DFT results

crystal, space group, case, functional, Eb of one added S atom [eV], relaxation volume Ω_rel of an interstitial sulfur atom [Å^3], S-induced change in net cell magnetic moment (one atom added) [μ_B]
Ti2C, Fd-3m, interstitial S, r2SCAN meta-GGA, 2.95, 13.8, 0.00